{"compound": "Ti in place of Si at the (011) twin boundary in C54-phase TiSi2", "system": "3.53 solute atoms per nm², with a the shortest axis and c the longest", "method": "r2SCAN", "nearest-neighbour Ti–Si spacing (minimum) [Å]": 2.47, "shortest Ti–Ti interatomic distance [Å]": 2.60, "titanium solute charge by Bader partitioning [e]": 0.96, "expansion normal to the boundary relative to the clean boundary [Å]": 0.16}